Computed values

ordered In0.2Ga0.8Sb in R3m, rhombohedral / DFT (PBEsol) / lowest zone-center optical phonon frequency (negative if imaginary): 28.35 cm-1
In2B3P4As in R3m, rhombohedral / r2SCAN meta-GGA / lowest zone-center optical phonon frequency (negative if imaginary): 37.40 cm-1